DFT results

When an In1 Li1 S3 Se1 Zn2(001) slab (space group P2/m, monoclinic) is calculated with r2SCAN+rVV10, the semilocal ionization energy is 6.68 eV and the semi-local DFT electron affinity (EA) is 4.69 eV.
When Ca10 O25 V6 (space group P1, triclinic) is calculated with r²SCAN, the bulk modulus K is 64 GPa.
We ran r²SCAN on a La3 Nb8 O24(40-1) slab (space group C2/m, monoclinic) and found that its molecular H2 adsorption energy (DFT, r2SCAN) is -0.14 eV.
When Sr9Bi2Te6 (space group Cmcm) is calculated with r2SCAN+rVV10, the net spin moment is 0.00 μ_B/atom.
We ran the study of doping limits (r2SCAN+rVV10, against HSE06's band edges) on S4 Sc2 Sr1 (space group Pnma, orthorhombic) and found that its E_pin(p-type) − E_VBM is -0.38 eV, its CBM energy minus n-type Fermi-level pinning energy is -0.54 eV and its higher of the two doping limits, each measured into the gap from its band edge is -0.38 eV.
When Zn2Sc3In5Sn2O18 (space group P3) is calculated with G0W0 with spin-orbit coupling, the computed bandgap is 4.27 eV.
When AuSO4 (space group Pbca) is calculated with r2SCAN+rVV10, the STH level depth is 0.73 eV and the STH binding energy is 0.23 eV.
When Ca1 N3 Si1 Ti4 (space group Pmma, orthorhombic) is calculated with r²SCAN, the net spin moment is 0.00 μ_B/atom.
We ran r2SCAN+rVV10 on Ga2 Se4 Si1 (space group I222, orthorhombic) and found that its ΔH_f is -0.48 eV per atom.
When Ag1 Au3 In1 Pd5 (space group P4/nmm, tetragonal) is calculated with r²SCAN, the modulus of rigidity (G) is 36 GPa and the elastic modulus (E) is 100 GPa.
When interstitial Cu in Cd13In2Se16 (space group I-42m) is calculated with r2SCAN+rVV10 (remark: may include the filling of a band), the binding energy E_b of one inserted Cu atom is -0.27 eV.
We ran r2SCAN+rVV10 on As10 Bi6 O23 (space group P1, triclinic) and found that its bulk modulus K is 30 GPa.